According to r2SCAN meta-GGA, polar orthorhombic (Pca21) ZrO2 with Ge on 3.12% of the cation sites and uncompensated vacancies on 1.56% of the O sites (stress-free, one quasi-random Zr31GeO63 cell) (remark: not checked against measurements) has an a of 5.294 Å, a lattice constant b of 5.066 Å and a c-axis lattice constant of 5.111 Å.
According to DFT-LDA, TiO<sub>2</sub> in the rutile structure with Sn occupying 6 of the Ti sites in 8 formula units (1 SQS, σ<sub>ij</sub> = 0, SG Imm2, ideal rutile axes, a ≤ b) (remark: not checked against measurements) has a lattice constant a of 4.683 Å, a lattice parameter b of 4.683 Å, a c lattice parameter of 3.129 Å and a volume per formula unit of 34.32 Å³.